DFT results

crystal  symmetry  system  theory  remark  result
tetragonal SnO  -  interstitial F diffusion, -1 charge state  hybrid DFT (HSE06)  this method missed its lab check  activation energy for migration in the (0 0 1) plane 0.12 eV
BN  -  Ag migration by the interstitial mechanism, hexagonal, charge 0, unpaired electrons: 1  hybrid DFT (HSE06)  this method missed its lab check  activation energy for migration in the (0 0 1) plane 0.07 eV
3C-SiC  -  As–vacancy pair moving on the Si sublattice, neutral, unpaired electrons: 1  hybrid DFT (HSE06)  In earlier runs, with structures that HSE06 relaxed itself, its barrier was 4.90 eV, so r2SCAN's may not suit this or the later methods; this method missed its lab check  E_m (3D) 4.80 eV
zinc-blende ZnSe  -  interstitial La diffusion, +3 charge state  DFT (r2SCAN)  this method missed its lab check  E_m (3D) 0.56 eV
hexagonal Bi3CuLa5  #193  interstitial La diffusion, path: the easiest  r2SCAN+rVV10 on a learned potential's paths  -  migration barrier E_m 0.65 eV
zinc-blende GaP  -  interstitial Sb diffusion, -1 charge state  RPA+ on HSE06's orbitals  -  E_m (3D) 1.72 eV
bulk 2H-MoS2  -  interstitial N diffusion, neutral, unpaired electrons: 1  RPA+ on r2SCAN's orbitals  The program warned of lost_moment; this method missed its lab check  activation energy for migration in the (0 0 1) plane 2.46 eV
hexagonal La2O3  #164  interstitial Pt diffusion, neutral  DFT (r2SCAN)  -  (0 0 1) in-plane migration barrier 1.10 eV; upper bound on the 3D migration barrier 1.95 eV